Calculated properties

DFT-LDA run on CdHg3Se4 in Pmn21, Te substituting for Se (site 1 of 3), 1 in 16 finished: calculated gap between filled and empty levels = 0.000 eV
r2SCAN-L run on tetragonal Sc₃GeN(100) slab in P4/mbm, 12.2 Å film (remark: doubtful: it includes the strain energy of another functional's geometry) finished: surface energy = 1.35 J/m²